Calculated properties

compound & symmetry & system & method & remark & result \\
\hline
MoSSe & - & freestanding sheet, biaxially strained in plane by +2% & Stillinger-Weber (force field) & - & energy relative to the unstrained cell 9.055 meV/atom; mean in-plane stress, positive in tension 2.305 N/m \\
FeB-type YNi & Pnma & +1.12% shear strain between [010] and [001] & SevenNet-0 (machine-learned potential) & - & energy relative to the unstrained cell 0.130 meV/atom; shear stress 0.183 GPa \\
Zn$_{8}$S$_{7}$Se & P3m1 & ε$_{biax}$ = +1.5% in the (0001) plane, all other strains zero & DFT (PBE) & - & energy relative to the unstrained cell 3.895 meV/atom; mean in-plane stress, positive in tension 2.329 GPa \\
BiCuSeO & P4/nmm & uniaxially strained by -1.6% along [100] & DFT (PBE) & - & energy relative to the unstrained cell 1.586 meV/atom \\
ScGaAl2N4 & P-42m & +1.6% biaxial strain in the (001) plane, other dimensions held & PET-MAD-S 1.6 (machine-learned potential) & - & energy relative to the unstrained cell 7.113 meV/atom; mean in-plane stress, positive in tension 5.940 GPa \\
Fe$_{2}$Pt$_{3}$Ni$_{3}$ & P4mm & under biaxial strain of -0.75% in the (001) plane & MACE-MPA-0 (machine-learned potential) & - & energy relative to the unstrained cell 1.353 meV/atom; mean in-plane stress, positive in tension -2.213 GPa \\
3C-silicon carbide & F$\bar{4}$3m & under biaxial strain of +1.5% in the (110) plane & PBE+D4 & - & energy relative to the unstrained cell 7.969 meV/atom; mean in-plane stress, positive in tension 8.080 GPa \\
SnSi$_{4}$Ge$_{5}$ & I$\bar{4}$ & uniaxially strained by -1% along [100] & PET-OMat-S (machine-learned potential) & - & energy relative to the unstrained cell 0.727 meV/atom; uniaxial stress, positive in tension -0.971 GPa \\
bcc tantalum metal & - & under biaxial strain of -2% in the (001) plane & spline MEAM (force field) & - & energy relative to the unstrained cell 11.62 meV/atom; mean in-plane stress, positive in tension -5.386 GPa \\
Na$_{2}$SrSnO$_{4}$ & P$\bar{6}$m2 & uniaxially strained by +0.8% along [0001] & DFT (PBE) & - & energy relative to the unstrained cell 0.302 meV/atom; uniaxial stress, positive in tension 0.910 GPa \\
In$_{2}$GeSiO$_{7}$ & Cm & uniaxially strained by -1% along [010] & SevenNet-l3i5 (machine-learned potential) & - & energy relative to the unstrained cell 0.442 meV/atom; uniaxial stress, positive in tension -1.091 GPa \\
Mg$_{3}$HgO$_{4}$ & Cmmm & under biaxial strain of -2.25% in the (100) plane & PET-OMAD-S (machine-learned potential) & - & energy relative to the unstrained cell 8.498 meV/atom; mean in-plane stress, positive in tension -5.649 GPa \\
ScIn$_{3}$O$_{6}$ & R3 & under biaxial strain of +3% in the (0001) plane & WC & - & energy relative to the unstrained cell 21.73 meV/atom; mean in-plane stress, positive in tension 8.964 GPa \\
WMoO$_{6}$ & - & freestanding sheet, biaxially strained in plane by -0.8% & PET-MAD-S 1.6 (machine-learned potential) & - & energy relative to the unstrained cell 1.963 meV/atom; mean in-plane stress, positive in tension -2.280 N/m \\
NaCoZr2F11 & C2/m & +2% uniaxial strain along [010], other dimensions held & PET-OMat-S (machine-learned potential) & - & energy relative to the unstrained cell 2.336 meV/atom; uniaxial stress, positive in tension 2.459 GPa \\
ψ-Au$_{3}$In$_{2}$ & - & under biaxial strain of +2.4% in the (0001) plane & PET-MAD-S 1.6 (machine-learned potential) & - & energy relative to the unstrained cell 9.039 meV/atom; mean in-plane stress, positive in tension 2.827 GPa \\
cubic cobalt diselenide & - & uniaxially strained by -1% along [111] & PET-MAD-S 1.6 (machine-learned potential) & - & energy relative to the unstrained cell 0.692 meV/atom; uniaxial stress, positive in tension -1.367 GPa \\
lonsdaleite (C) & P63/mmc & -3% biaxial strain in the (10-10) plane & PET-OMat-S (machine-learned potential) & - & energy relative to the unstrained cell 41.96 meV/atom; mean in-plane stress, positive in tension -41.32 GPa \\
Mg3Cu5 & C222 & +2% uniaxial strain along [001], other dimensions held & EAM (force field) & - & energy relative to the unstrained cell 2.436 meV/atom; uniaxial stress, positive in tension 2.339 GPa \\
Cd6 S1 Se1 Te4 & P3 & -1.2% [1$\bar{1}$00] uniaxial strain & Stillinger-Weber (force field) & - & energy relative to the unstrained cell 0.877 meV/atom; uniaxial stress, positive in tension -0.746 GPa \\
Ti$_{2}$CdPb & Pmmm & under biaxial strain of -0.75% in the (001) plane & PET-OMAD-S (machine-learned potential) & - & energy relative to the unstrained cell 1.119 meV/atom; mean in-plane stress, positive in tension -1.248 GPa \\
ScGaN2 & R-3m & +0.5% biaxial strain in the (10-10) plane & PET-OMat-S (machine-learned potential) & - & energy relative to the unstrained cell 0.503 meV/atom; mean in-plane stress, positive in tension 1.510 GPa \\
β-GaSe & P63/mmc & +1.6% biaxial strain in the (0001) plane, other dimensions held & PET-OMat-S+D3(BJ) (machine-learned potential) & - & energy relative to the unstrained cell 4.417 meV/atom; mean in-plane stress, positive in tension 1.732 GPa \\
β′-AgZn & Pm-3m & +1.5% uniaxial strain along [110] & DFT (PBE) & doubtful: the k-mesh, or the interpolation on it, may be too coarse & energy relative to the unstrained cell -1.666 meV/atom; uniaxial stress, positive in tension -0.105 GPa \\